amorphous InGaZnO4 (cooled at 3 K/ps), In atom (bonded to 5 O at 2.07 to 2.35 Å), defect-free, quenched sample 5 by r²SCAN (remark: such values missed their lab check, which had only other elements; a learned potential made the glass) -> indium-115 quadrupolar coupling C_Q 185 MHz, electric-field-gradient (EFG) asymmetry η 0.23